Computed values

1. 4H-silicon carbide, complex formed by substitutional boron on the carbon site and an oxygen interstitial ($\mathrm{B_{C}}$–$\mathrm{O_{i}}$), 4H polytype, charge 0, spin 1/2, on the hexagonal site of C, about Cs symmetry, nucleus: C with 4 Si at 1.86 to 1.90 Å, 3.0 Å from the atom with the most spin, mean of 2 alike: r²SCAN on HSE06 geometries (remark: this charge is never the stable one; in a test radical the isotropic part was over 25% off the all-electron value) isotropic ¹³C hyperfine coupling a 20.3 MHz, axial ¹³C hyperfine coupling b (A∥ = a + 2b) 3.54 MHz